Calculated properties

CdTe, point defect B_i
functional: r2SCAN+rVV10 with HSE06 band edges
remark: a lower state may be missing; a charge may not be stable
lowest stable defect charge state: -1 e

monoclinic ZrO2 [P21/c, no. 14], Y_Zr-Nb_Zr pair, charge +1, spin 1/2, about C1 symmetry, nucleus: Zr with 7 O at 2.03 to 2.34 Å, 2.17 Å from the atom with the most spin
functional: r2SCAN on HSE06 geometries
quadrupolar coupling constant of ⁹¹Zr: 22.5 MHz
Voronoi atomic spin population ρ: -0.016 electrons

GaP:Ge (F-43m, N_Ge = 7.7×10²⁰ cm⁻³, 3.12% of P sites), periodic array of neutral dopants, at the undoped r2SCAN lattice, no spin-orbit coupling
functional: DFT (r2SCAN)
remark: not checked against measurements
no. of itinerant holes per dopant atom: 1

hydroxylated alpha-phase Al2O3 (0001) with 15.3 × 10¹⁴ bridging OH groups per cm², O atom (in C2CoO2; bonded to C; one of 2 alike) of the adsorbed product of the step O-H* + CoCp(CO)2 → O-Co(CO)2* + CpH, coverage 0.73 per nm²
functional: HSE06 ΔSCF on r2SCAN+rVV10 geometries
remark: its lab check passed, but had no case like this; the product may have lower forms; less sure, as electrons probably drifted into a level that the hole pulls down
binding energy E_b of the oxygen 1s level with respect to the vacuum level of the surface without adsorbates (calibrated to one measured line): 538.04 eV
O 1s BE shift from the substrate signal: 3.89 eV

monoclinic Ga2O3, V_O-S_O pair, on the O site with 3 Ga neighbours at a mean 1.91 Å and the O site with 3 Ga neighbours at a mean 1.87 Å, net spin 1 μB at charge +1 and 0 μB at charge 0, in a metastable form at charge +1
functional: hybrid DFT (HSE06)
remark: one charge is never the lowest (negative U); the host also self-traps holes; such energies were too low in their lab check
vertical PL energy, valence band hole captured by the defect at q = 0: 0.89 eV
E_abs for hole photoemission to the valence band from q = +1 (vertical): 3.23 eV

Mg3CdTe4 [P-43m], interstitial Ta, an ordered alloy
functional: r2SCAN+rVV10
nearest-neighbor Ta-Te distance (charge state +3): 3.00 Å
nearest-neighbor Ta-Cd distance (charge state +2): 3.05 Å
nearest-neighbor Ta-Cd distance (charge state +1): 2.80 Å

TiN(001)/a-Al2O3/TiN(001) stack with 5.2 extra O atoms per nm², N atom (bonded to 6 Ti at 2.11 to 2.27 Å; bonded to the added Ti; in the electrode's outer plane) at Ti on Al's site (2.2 Å into the amorphous Al2O3 from the electrode's outer plane) in a stack
functional: PBEsol ΔSCF on r2SCAN geometries
remark: atoms' shifts narrowly missed their lab check; one small model of the interface; the stack has a lower, rebuilt form
N 1s CEBE (zero at E_F, scale calibrated to one measured line): 396.93 eV
N 1s binding energy shift with respect to the average peak position within the electrode without the defect: -0.57 eV
N 1s core-level shift in the initial-state approximation, relative to the average for atoms inside the electrode in the absence of the defect: -0.44 eV
contribution of final-state effects to the nitrogen 1s XPS shift from the mean peak position inside the electrode of the defect-free system: -0.13 eV

cation-deficient wurtzite ZnO with 2.08% of cation sites vacant to compensate Sn on 2.08% of cation sites, stress-free, one quasi-random Zn46SnO48 cell, lowest unconstrained path found for polarization reversal in 48 formula units
functional: r2SCAN+rVV10
volume per cation site at the transition state: 23.93 Å^3
c/a ratio at the saddle point: 1.592
calculated band gap (at the transition state): 0.93 eV

tetragonal Nb4N3 [I4/mmm, no. 139], point defect Pd_i
functional: optB86b-vdW on r2SCAN geometries
remark: not checked against measurements
solution energy of Pd relative to bulk Pd: 3.80 eV

pristine TiN(100) surface, reaction MeOH → OMe* + H* (dissociative adsorption), 1.16 nm² cell
functional: r2SCAN+rVV10
remark: not checked against measurements; its electronic state is in doubt
pre-reaction adsorption energy, negative when bound: -0.84 eV
energy of the product relative to the separated reactants: -0.80 eV
energy change from the separated reactants to the product, at the best site located: -1.29 eV

shorted capacitor of wurtzite Al0.67Sc0.33N (0001) between a platinum (111) bottom electrode and a palladium (111) top electrode, 8 cation planes thick, ordered alloy with zigzag chains of the rarer cation, fcc Pt and fcc Pd strained to fit the film, abrupt single-domain model, at the bottom electrode
functional: TASK on r2SCAN+rVV10 geometries
remark: the same calculation in r2SCAN+rVV10 missed its lab check; includes any change in the interface's bonding
electron barrier change ΔΦ_n upon polarization switching (away from the electrode minus toward it): -0.36 eV

near-interface V_Al in a pseudomorphic Al0.25Ga0.75N/GaN(0001) heterostructure, 6.1 Å into the Al0.25Ga0.75N from interface 2, the N face, (000-1), of GaN against Al0.25Ga0.75N, at a site bonded to 4 N
functional: TASK
remark: one site in one model; the same calculation in HSE06 missed its lab check
(0/-1) charge transition level above the VBM of GaN: 0.85 eV
(-1/-2) charge transition level above the VBM of GaN: 1.26 eV
(-2/-3) charge transition level above the VBM of GaN: 1.60 eV